Computed values

With rev-vdW-DF2, we obtain for the band of the bend of OH bonded to Si (mixed with the Si-O stretch of OH bonded to Si; motion of the slab's own bonds; the lower in wavenumber of 2 such; 4 modes per cell) at the reacting site after the step O-H* + HfCp2Cl2 → O-Hf(C5H5)2Cl* + HCl on (101) surface of α-cristobalite SiO2 with 4.9 Q³ silanols/nm² (computational cell 1.6 nm² in area) (remark: not checked against measurements; the product may have lower forms) an infrared intensity (per cell, field normal to the surface) of 57 km/mol.